HSE06 ΔSCF on r2SCAN+rVV10 geometries predicts that an O atom (in ClMoO2; bonded to Mo, and to Y of the surface) of reacted MoO2Cl2 (split into ClMoO2 (on O and Y) and Cl (on Y)) on Y2O3(111) (bixbyite, hydroxylated, bridging OH: 3.1 nm⁻²) (surface coverage 0.52 nm⁻²) (remark: not checked against measurements; other products may be lower) has an O 1s XPS chemical shift referenced to the O atom bonded to Mo in the free MoO2Cl2 molecule of -4.28 eV.

r2SCAN gives a Ga atom (bonded to 4 O; 3.28 Å from the defect) at an O vacancy (charge +2; the missing O was bonded to 2 Ga and 1 Zn; nearest metals Zn at 2.4 Å, Ga at 2.5 Å, Ga at 2.8 Å, Ga at 2.9 Å and Zn at 3.3 Å) in amorphous Ga-Zn oxide (Ga:Zn = 2:1) (remark: such values missed their lab check; a learned potential made the glass; the sign means little, as η is near 1) a C_Q (e²qQ/h) of ⁷¹Ga of -15.2 MHz and a η_Q of 0.92.